* Fe$_3$Ir$_8$ intermetallic [#12], under +2.25% shear between [001] and [010]: MACE-MPA-0 (machine-learned potential) elastic strain energy 4.719 meV atom⁻¹, shear stress 4.834 GPa
* IrSn$_4$ intermetallic [#68], uniaxial strain ε = +2% along [001]: PET-OMat-S (machine-learned potential) elastic strain energy 2.562 meV atom⁻¹, uniaxial stress σ (positive in tension) 1.676 GPa
* gold chloride (AuCl$_3$) [#14], +3% (001) biaxial strain, out-of-plane dimension fixed: MACE-MPA-0+D3(BJ) (machine-learned potential) elastic strain energy 3.842 meV atom⁻¹, mean in-plane normal stress in the tension-positive convention 0.660 GPa
* 21H-SiC [P3m1], -1% biaxial strain in the (0001) plane: SevenNet-0 (machine-learned potential) elastic strain energy 3.249 meV atom⁻¹, mean in-plane normal stress in the tension-positive convention -5.055 GPa